[r2SCAN+rVV10] full-Heusler Fe2TaGa: volumetric mass density = 12.05 g cm⁻³, energy relative to competing phases = 53 meV/atom, crystal binding energy relative to isolated atoms = 5.47 eV atom⁻¹